Calculated properties

With r2SCAN+rVV10, we obtain for a freestanding anatase (I41/amd) TiO$_2$ (001) slab with 6 cation layers (2×2 in-plane cell, uptake of 3 HCl per face per 57 Å²) (remark: not checked against measurements; sensitive to the arrangement of H) an effective coordination number (ECN) in cation layer 1, counting from the face with higher E$_{vac}$ of 5.2, an effective coordination number (ECN) in cation layer 2, counting from the face with higher E$_{vac}$ of 5.9, an effective coordination number (ECN) in cation layer 3, counting from the face with higher E$_{vac}$ of 6.0, an effective coordination number (ECN) in cation layer 4, counting from the face with higher E$_{vac}$ of 6.0, an effective coordination number (ECN) in cation layer 5, counting from the face with higher E$_{vac}$ of 5.9 and an effective coordination number (ECN) in cation layer 6, counting from the face with higher E$_{vac}$ of 5.2.
Calculations on an m-ZrO$_2$ (001) slab in vacuum (P21/c, 6 cation layers) (double-sided H$_2$O adsorption, 2 per side per 27 Å² cell) with r2SCAN+rVV10 (remark: not checked against measurements) yield an effective coordination number (ECN) in cation layer 1 from the surface, top and bottom averaged of 6.6, an effective coordination number (ECN) in cation layer 2 from the surface, top and bottom averaged of 6.7 and an effective coordination number (ECN) in cation layer 3 from the surface, top and bottom averaged of 6.7.